{"formula": "Hf₂Te", "sg": "I4/mmm", "xc": "DFT (PBEsol)", "phonon-induced electrical resistivity parallel to the basal plane at 300 K [uOhm cm]": 32.95, "e-ph resistivity at 300 K (I ∥ c) [uOhm cm]": 27.82, "EPC constant λ": 0.606, "electronic mean free path at T = 300 K [nm]": 3.995}